{"compound": "zinc-blende ZnTe", "system": "W in an interstitial position", "method": "r²SCAN+rVV10", "distance from the W atom to its nearest neighbour, Zn (charge +3) [Å]": 2.83, "distance from the W atom to its nearest neighbour, Zn (charge +2) [Å]": 2.68, "distance from the W atom to its nearest neighbour, Zn (charge +1) [Å]": 2.64, "distance from the W atom to its nearest neighbour, Zn (charge 0) [Å]": 2.65}